Si substituting for Hf at the 180° domain wall on (100) in ferroelectric orthorhombic (Pca2_1) Hf0.5Zr0.5O2, tetragonal pattern preserved, polar layers aligned, layered cation ordering alternating along c, charge state 0, defect at (0, 0, 0) in the nonpolar parent cell, one defect per 51 Å² of wall area
functional: r²SCAN on r²SCAN+rVV10 geometries
remark: not checked against measurements; the defect partly reverses its neighbours
absolute domain-to-domain energy difference of the defect: 0.013 eV

free-standing (112) slab of tetragonal (P42/nmc) HfO2 with 8 cation layers, (a, b, c) = (3.6, 3.6, 5.2) Å for indexing, 2:1 F-for-O exchange on both faces, 1 O replaced per face per 36 Å² cell
functional: r²SCAN+rVV10
remark: the same calculation in HSE06 missed its lab check; it may have no barrier to the lower form; only metastable; the k-mesh can miss a band edge
E_vac − E_VBM(bulk) averaged over both surfaces: 9.12 eV

gaseous HfBr⁺, singlet, cation of: hafnium monobromide
functional: ωB97X-D3(BJ)
Hirshfeld charge on Hf: 0.94 e
Hirshfeld charge on Br: 0.06 e

orthorhombic Pca2₁ Hf0.5Zr0.5O2, Hf16Zr16O64 SQS (one configuration), (011) film, in-plane strain -1% biaxial, single domain, long axis labelled 1, polarization axis labelled 3 with its sense taken from the fluorite parent
functional: r²SCAN+rVV10
remark: not checked against measurements
piezoelectric strain coefficient d33,f of a clamped thin film, normal to the film plane: -1.44 pm/V

gas-phase reaction AlH(CH3)F → AlF + CH4
functional: ωB97M(2)//PBE0-D3(BJ)
remark: the same calculation in ωB97M-V missed its lab check on main-group barriers
ΔH‡_298 (single step): 362.8 kJ mol⁻¹

amorphous Si3N4 with surface densities of 4.3 NH2 and 4.3 NH per nm², reaction [CH3O3S]* + HfCp(NMe2)3 → NMe2* + [CH3O3S]Hf(C5H5)(NMe2)2 (HfCp(NMe2)3 = (cyclopentadienyl)tris(dimethylamido)hafnium) at a full inhibitor layer of methanesulfonic acid (bound by MeSO3H + NH2* → CH3SO3* + NH3; 3.4 per nm²), less one molecule per cell,, surface cell area 1.16 nm², p = 10 Pa
functional: transition-state theory on optB88-vdW//r²SCAN+rVV10
remark: not checked against measurements; a higher saddle may lie on the way; an unconfirmed saddle; its edge-sharing tetrahedra may be unusually reactive; one patch of a glass that a learned potential made; the slab has a lower form; with estimated vibrations
log10(k/s⁻¹) from the adsorbed state at 250 °C: -20.6

non-crystalline In–Ga–Zn oxide with [In]:[Ga]:[Zn] = 2:1:2, O atom (bonded to 1 In, 1 Ga and 1 Zn at 1.84 to 2.17 Å), quenched structure 1, no defects
functional: LAK on r²SCAN geometries
remark: such values missed their lab check; a learned potential made the glass
electric quadrupole coupling constant C_Q of the O-17 nucleus: 3.36 MHz

bare W(110) slab, reaction Hf(NMe2)4 → Hf(NMe2)3* + NMe2* (Hf(NMe2)4 = tetrakis(dimethylamido)hafnium) at a full inhibitor layer of 1-hexyne (bound by BuCCH → C6H9* + ½ H2; 5.4 per nm²), less one molecule per cell,, 1.48 nm² supercell
functional: optB88-vdW//r²SCAN+rVV10
remark: not checked against measurements; from a constrained structure, not a true saddle
apparent activation energy relative to the separated reactants: 3.94 eV
activation barrier from the adsorbed state: 4.70 eV
ΔE‡ shift of the TS level by the inhibitor (inhibited − uninhibited, best site on each): 6.90 eV